Simulation summary

| formula | space group | system | theory | remark | result |
|---|---|---|---|---|---|
| sphalerite-type GaN with Zn and Hf occupying 12.5% and 12.5% of the cation sublattice, respectively | - | stress-free, one quasi-random Ga36Zn6Hf6N48 cell | r²SCAN+rVV10 | - | unit-cell volume per cation site 23.65 Å3 |
| isolated neutral He–Ru atom pair | - | lowest electronic state found, classical scattering by the repulsive part of the potential, by centre-of-mass energy | scalar-relativistic CCSD(T) | not checked against measurements; less sure, as one determinant describes the pair poorly | momentum-transfer cross section at 3000 eV 0.117 Å² |
| surface obtained from bare rutile SnO2(110) by removing 0.8 O per nm² and incorporating 2 Cl for every O lost | - | 1.29 nm² cell | RPBE//r²SCAN+rVV10 | sensitive to the slab's thickness | E_vac(modified) − E_vac(unmodified), each relative to the potential deep in the slab 0.20 eV |
| an adlayer of CHC on Cu(111) | - | 0.9 nm² cell | r²SCAN+rVV10//rev-vdW-DF2 | - | adlayer formation energy per adsorbate at 1.1/nm², with gaseous CH4 and H2 as reference states 3.89 eV; adlayer formation energy per adsorbate at 4.4/nm², with gaseous CH4 and H2 as reference states 3.97 eV; adlayer formation energy per adsorbate at 5.5/nm², with gaseous CH4 and H2 as reference states 4.08 eV; adlayer formation energy per adsorbate at 6.7/nm², with gaseous CH4 and H2 as reference states 4.17 eV; adlayer formation energy per adsorbate at 7.8/nm², with gaseous CH4 and H2 as reference states 4.24 eV; adlayer formation energy per adsorbate at 8.9/nm², with gaseous CH4 and H2 as reference states 4.40 eV |
| amorphous 5:1:3 indium-gallium-zinc oxide | - | Ga atom (neighbours O at 1.89, 1.89, 1.99 and 2.02 Å; H at 1.71 Å; nearest metal In at 3.01 Å; 1.71 Å from the defect) at an O vacancy holding one H (charge +1; as H on metal; the missing O was bonded to 1 Ga and 2 Zn; nearest metals Ga at 1.8 Å, Zn at 2.0 Å, Zn at 2.3 Å, Zn at 2.9 Å and Zn at 3.2 Å) | HSE06 ΔSCF on r²SCAN geometries | not checked against measurements; a learned potential made the glass; without the cell's charged background, about 0.2 eV higher per unit of positive charge | gallium 2p core-level binding energy minus its mean value in the film without defects 0.66 eV |
| hydroxylated anatase TiO2(001) [4.7 terminal OH nm⁻², 1.6 OH nm⁻² → Br] | - | 1.28 nm² cell | HSE06//r²SCAN+rVV10 | a rebuilt layer, which a real surface needn't reach | highest occupied state of the slab's upper half relative to the vacuum level -7.70 eV; LUMO level of the upper half of the slab relative to vacuum -5.01 eV |
| Ge_Zr at the 180° domain wall on (010) in polar orthorhombic ZrO2 (space group Pca2_1) | - | with the tetragonal pattern reversed and the polar layers in register, which is locally Pbca, charge 0, defect at (0, 0, 0) of the non-polar parent's cell, one defect per 54 Å² of wall | r²SCAN+rVV10 | - | d_min(Ge) at the lowest-energy domain-wall site 1.86 angstrom; Bader charge on Ge at the lowest-energy domain-wall site 2.51 e; smallest Ge bond length, lower-energy domain 1.86 angstrom; AIM charge of Ge (Bader partitioning) in the domain of lowest energy 2.51 e |
| reaction in which H2O2 in water oxidizes the germanium–silicon bond of the SiGe model cluster GeH2(OH)-SiH3 | - | 3 further explicit waters, etchant at 1 mol/L, multistep oxidation | ωB97M-V/C-PCM//B3LYP-D4 | this method missed its lab check | ΔG of the reactant complex vs. separated reactants (25 °C) 21.0 kJ/mol; ΔG‡(TS1) relative to separated reactants (Si–O formation + 2 H transfers, 25 °C) 85.8 kJ/mol; Gibbs energy change on forming the intermediate (bond not yet broken) from the isolated reactants at 25 °C 54.5 kJ/mol; Gibbs energy of the second transition state relative to the separated reactants (Ge-O forms, Ge-Si breaks, O-O breaks and 2 H transfers, 25 °C) 89.0 kJ/mol; ΔG of the product complex vs. separated reactants (25 °C) -430.9 kJ/mol |
| gas-phase dissociative electron attachment e⁻ + Cu(acac)(C2H4) → Cu(C2H4)⁻ (as loosely held pieces) + acac | - | acac: acetylacetonato | r²SCAN-D4//ωB97X-D3(BJ) | not checked against measurements | thermochemical threshold at 0 K 4.13 eV |
| gaseous Bi(NH2)3 | - | name: triamidobismuth | ωB97X-D3(BJ) | - | Hirshfeld partial charge on bismuth 0.54 e; Hirshfeld charge per amido ligand -0.18 e |
| O vacancy with added F near the amorphous SiO2/amorphous InGaZnO4 interface (model 2) | - | 2.3 Å into the amorphous InGaZnO4 from interface 1 | r2SCAN | one site in one model; the defect moves or rebonds away from this site; an unsure charge correction; a lower structure may be missing; not checked against measurements | reaction energy of passivation with F2 as the atomic reservoir, EF at midgap of amorphous InGaZnO4 (negative if exothermic) -2.53 eV; ΔE of the reaction defect + HF → passivated defect + 1/2 H2 at EF = midgap of amorphous InGaZnO4 (ΔE < 0 exothermic) 0.29 eV |
| host Ga-O bond close to the interface of an amorphous Al2O3 film on amorphous InGaZnO4 | - | 2.3 Å into the amorphous InGaZnO4 from interface 1, total charge 0, reaction: among the atoms of Ga-O + H2, a step that breaks Ga-O, In-O, In-O, In-O, Zn-O, Zn-O, Zn-O, O-Al and H-H and forms In-O, In-O, Zn-O, Zn-H, Zn-O, O-H and O-Al | r2SCAN | one path at one site in one model; may include a change elsewhere in the stack; not checked against measurements | energy of reaction (final minus initial state) 0.68 eV |
| alpha-quartz SiO2 | - | pair made of a Zr-for-Si substitution and H in an interstitial position (Zr_{Si}–H_{i}), charge -1, atom: O with 1 Si at 1.63 Å and 1 Zr at 2.00 Å, 2.0 Å from the defect | r²SCAN ΔSCF | such values missed their lab check | binding-energy shift of the O 1s photoemission peak from its position in the defect-free material -3.15 eV; initial-state O 1s binding-energy shift with respect to the pristine crystal -2.24 eV; screening contribution to the O 1s binding-energy shift with respect to the pristine crystal -0.91 eV |
| clean TiN(100) surface | - | bis(ethylcyclopentadienyl)ruthenium adsorbed on a full inhibitor layer of N,N-dimethylaniline (bound by PhNMe2 → C8H10N* + ½ H2; 2.2 per nm²), less one molecule per cell,, 1.78 nm² cell, gas at 10 Pa | transition-state theory on optB88-vdW//r²SCAN+rVV10 | not checked against measurements; its electronic state is in doubt; with estimated vibrations | log10 of the equilibrium site occupancy (fraction of sites) by the intact molecule at 250 °C, neglecting reactions -0.3 |
| the reaction C2H2* → 2 CH* on Rh(111) precovered with 4.0 I per nm² | - | 1.01 nm² cell | RPBE//rev-vdW-DF2 | only an estimate, as no saddle converged | barrier height from the adsorbed reactant to the transition state 0.54 eV; Ea,rev (from separately adsorbed products) 0.98 eV |
| single F atom adsorbed on a suspended h-BN monolayer | - | - | HSE06 | - | ground-state charge for electron chemical potential at midgap -1 e; upper end of the range of stable charges 0.00 e; q_min (stable charge states) -1 e |
| S substituting for Si at the coincidence interface of Si-terminated CoSi2(111) with bcc Ta(110) | - | one solute atom per 1.22 nm², matched at 5:8 surface cells, rotated by 24.7°, Ta strained by 0.5% and -1.5% | RPBE | not checked against measurements; an idealized interface, with no sites tried inside the Ta | lowest segregation energy, referenced to a substitutional site in bulk CoSi2 (negative values favour segregation) -0.84 eV |
| Al0.67Sc0.33N (wurtzite), In content 16.7% of cation sites | - | stress-free, one quasi-random Al24Sc16In8N48 cell, lowest unconstrained path found for polarization reversal in 48 formula units | HSE06 on r²SCAN+rVV10 geometries | not checked against measurements | polarisation switching barrier 72.9 meV per formula unit |
| gas-phase adduct of SiH2Cl2 with HN(CH3)2 preceding protonolysis to SiHCl2N(CH3)2 and H2 | - | singlet | PBE0-D3(BJ)//ωB97X-D3(BJ) | not checked against measurements | ΔH_298 with respect to the isolated reactants -39.2 kJ/mol |
| an O vacancy near the interface of orthorhombic Hf0.5Zr0.5O2(100) on amorphous SiO2 | - | 4.5 Å into the orthorhombic Hf0.5Zr0.5O2 from interface 2, at a site bonded to 1 Hf + 2 Zr | HSE06 | one site in one model | total spin magnetization in charge state -1 1 Bohr magnetons; min. Hf-Zr distance across vacancy (charge state -1) 3.40 angstrom; maximum on-site spin moment from Hirshfeld partitioning, on Zr, charge state -1 0.38 Bohr magnetons |
| HfSiO4 | I41/amd | interstitial Al | r²SCAN with HSE06 band edges | a lower state may be missing; the guest may have taken a host atom's site; the carriers may be the host's own; a charge may not be stable; the host's gap may be too narrow; the carriers probably lie mostly on the host's atoms | (−3/−1) transition level above the valence band 6.55 eV; (−3/−1) transition level below the conduction band 0.69 eV |
| bare cubic TaN(100), distorted | - | Cl atom (bonded to Si, and to Ta of the surface) of intact adsorbed SiMe3Cl, coverage 0.65 per nm² | r²SCAN+rVV10 | the thin slab distorts; the surface is metastable, as it has a lower form; at best metastable, as a reacted form is lower | d(Cl–Si) 2.13 angstrom; adsorbate–surface Cl–Ta bond length 2.73 angstrom; vertical offset Δz from the highest non-H atom of the pre-adsorption surface 2.1 angstrom |
| appearance of Cl⁺ from gaseous IrH2Cl under electron impact (co-products: IrH2 + 2 e⁻) | - | - | PBE0-D3(BJ)//ωB97X-D3(BJ) | not checked against measurements | thermochemical threshold at 0 K 16.40 eV |
| isolated neutral Ni–Mo atom pair | - | lowest electronic state found, relative to the separate atoms | scalar-relativistic PBE0 | not checked against measurements | pair interaction energy at an interatomic distance of 0.25 Å 11862.2 eV; pair interaction energy at an interatomic distance of 0.3 Å 7599.5 eV; pair interaction energy at an interatomic distance of 0.35 Å 5095.9 eV; pair interaction energy at an interatomic distance of 0.4 Å 3543.6 eV; pair interaction energy at an interatomic distance of 0.45 Å 2520.8 eV; pair interaction energy at an interatomic distance of 0.5 Å 1844.2 eV |
| Pd2Si | P-62m, #189 | H in an interstitial position (H_{i}), most stable site, H taken from H2 gas | RPBE on rescaled r²SCAN geometries | not checked against measurements | solution energy without ZPE correction 0.79 eV; heat of solution with the ZPE correction calculated in r2SCAN 0.80 eV |
| La2Rh7 | R-3m | r2SCAN structure | PBEsol | - | (ρ₀λ)_a, constant mean free path 11.5 ×10⁻¹⁶ Ω m²; ρλ along the c axis at constant λ 22.8 ×10⁻¹⁶ Ω m²; ρ0λ from the directionally averaged conductivity in the constant-mean-free-path approximation 13.7 ×10⁻¹⁶ Ω m² |
| gaseous RuCl3 | - | - | ωB97M-V//PBE0-D3(BJ) | - | ground-state spin multiplicity 4 |
| second transition state in the aqueous cleavage of the Si-C bond of Si(OSiH3)3-CH3 (a cluster model of a low-k organosilicate) by HF2⁻ | - | 3 further explicit waters, etchant at 1 mol/L, associative path; at this point: Si-C breaks and H transfer | ωB97M-V/SMD//B3LYP-D4 | - | Wiberg bond index (WBI) for the Si-C bond to the departing group 0.43; intrinsic atomic orbital (IAO) charge on the Si center 1.86 e; IAO partial charge of the leaving carbon atom -0.85 e |
| W(110) (clean surface) | - | reaction Hf(OtBu)4 → Hf(OtBu)3* + OtBu* (Hf(OtBu)4 = tetrakis(tert-butoxo)hafnium) at a full inhibitor layer of ethanol (bound by EtOH → C2H5O* + ½ H2; 6.7 per nm²), 1.48 nm² cell, gas at 10 Pa | transition-state theory on r²SCAN+rVV10 | not checked against measurements; from a constrained structure, not a true saddle; with estimated vibrations | log10(ν / s⁻¹) of the reaction out of the adsorbed state at 250 °C 9.8; log k (base 10, k in s⁻¹) for the surface reaction from the adsorbed state at 250 °C -56.2 |
| Ruddlesden-Popper Sr3Ti2O7 with 2 Sr replaced by Ca per 2 formula units | - | lowest arrangement found, stress-free, space group Cc, the ideal Ruddlesden-Popper cell's axes a ≤ b | r²SCAN+rVV10 | this method missed its lab check; the cell is polar, so this may be a frozen ferroelectric's response | soft-mode frequency (E ∥ a) 159 cm-1; soft-mode frequency (E ∥ b) 159 cm-1; wavenumber of the soft transverse optical phonon polarised along c 258 cm-1; proportion of the ionic dielectric response along a arising from the soft phonon 0.14; relative weight of the soft mode in the phonon part of the permittivity (E ∥ b) 0.14; ratio of the soft-mode dielectric strength to the ionic permittivity along c 0.13 |
| the transition state of the gas-phase protolysis Ru(EtCp)2 + HCOOH → Ru(EtCp)(HCOO) + EtCpH | - | singlet path; EtCpH: 1-ethylcyclopentadiene | ωB97X-D3(BJ) | - | modulus of the imaginary frequency ω‡ 327 cm-1; net Hirshfeld charge on the first reactant moiety 0.56 e |
| ZnO | - | oxygen–zinc divacancy (V_{O}–V_{Zn}), charge +2, spin 1, about Cs symmetry | HSE06 | - | total spin-up minus spin-down population of the O atoms 1.96 electrons; total spin-up minus spin-down population of the Zn atoms 0.04 electrons |